First-principles data

compound, symmetry, case, functional, harmonic average of the effective mass of holes over crystal directions [m₀]
MgCd2Zn3O6, P3m1, +2% biaxial strain in the (0001) plane, GGA-PBE, 0.556